RbCdNpTe3 (P21/m)
functional: HSE
computed minimum direct band gap: 1.64 eV

RbCeSi2O6 (C2/c)
functional: HSE
computed minimum direct band gap: 4.42 eV

rhombohedral FrAcPo2 (R-3m)
functional: HSE
computed minimum direct band gap: 2.32 eV
computed fundamental gap including spin–orbit effects: 1.40 eV
computed minimum direct band gap with spin-orbit coupling: 1.49 eV

Rb3FeS3 (P21/c)
functional: HSE
computed minimum direct band gap: 2.89 eV

monoclinic Pb2UO2(TeO3)3 (P2_1/c)
functional: r²SCAN
computed minimum direct band gap: 2.03 eV
computed fundamental gap including spin–orbit effects: 1.83 eV

orthorhombic Y3O2F5 (Pnma)
functional: HSE
computed minimum direct band gap: 7.54 eV
computed fundamental gap including spin–orbit effects: 7.54 eV

Rb3Pb2PaS6 (C2/m)
functional: HSE
computed minimum direct band gap: 2.79 eV
computed fundamental gap including spin–orbit effects: 2.57 eV
computed minimum direct band gap with spin-orbit coupling: 2.65 eV

triclinic Gd4Cr4O11 (P1)
functional: HSE
computed minimum direct band gap: 2.63 eV